Calculated properties

crystal  symmetry  case  method  remark  E$_{surf}$ [J m-2]
Hf4Ir2Pd2Sn2SbAs  R3m  (11-23) surface  r2SCAN  may be polar  1.9
ordered MgW$_{0.5}$Mo$_{0.5}$N$_{2}$  P-6m2  (0001)-oriented surface  r2SCAN  -  2.7
Hg2CdTe2S  Cmc21  (010) surface  r²SCAN+rVV10  -  0.3
PtSnI$_{6}$  R-3  (11-23)-oriented surface  r²SCAN+rVV10  may be polar  0.3
bismuth sesquioxide  R3  (02-21)-oriented surface  r2SCAN  -  0.5
In2MoO6  P321  (10-10) surface  r2SCAN  -  1.1
RbMoSbO6  Ima2  (110) surface  r2SCAN  perhaps lowered by a distortion  1.0
V6Mo5Ru  Immm  (100) surface  r2SCAN  -  3.0
Sr$_{2}$La$_{2}$O$_{5}$  R-3m  (10-14)-oriented surface  r²SCAN+rVV10  -  1.2
ordered Mg$_{0.25}$Zn$_{0.75}$O  Cm  (010)-oriented surface  r2SCAN  -  1.3
W$_{5}$N$_{6}$  P6$_{3}$/mcm  (11-20)-oriented surface  r²SCAN+rVV10  -  3.2
zinc titanium nitride  P-4m2  (101)-oriented surface  r2SCAN  -  1.9
KLa$_{2}$InO$_{5}$  I4/mcm  (213)-oriented surface  r2SCAN  -  0.9
NaMgZnAlTe$_{4}$  I-4  (101)-oriented surface  r2SCAN  may be polar  0.4
CuZn$_{2}$GaTe$_{4}$  Pc  (210)-oriented surface  r2SCAN  -  0.3
BaLa$_{2}$O$_{2}$N  P-3m1  (01-13)-oriented surface  r²SCAN+rVV10  -  0.8
Ge$_{2}$SiO$_{6}$  Ibam  (100)-oriented surface  r2SCAN  -  1.2
Ir2Ga2Sn  Pbcn  (110) surface  r2SCAN  -  1.3
caesium  Im-3m  (321)-oriented surface  r²SCAN+rVV10  -  0.1
zinc selenite  Pnma  (001)-oriented surface  r2SCAN  -  0.2
Hf3Zn3N  Fd-3m  (100) surface  r²SCAN+rVV10  -  2.4
Bi2Te3-type indium sesquitelluride  -  (0001)-oriented surface  r²SCAN+rVV10  -  0.2
Bi$_{3}$Pd$_{3}$O$_{11}$  Pn-3  (111)-oriented surface  r2SCAN  -  1.3
BaCoGa$_{6}$  P4/mmm  (111)-oriented surface  r2SCAN  -  0.9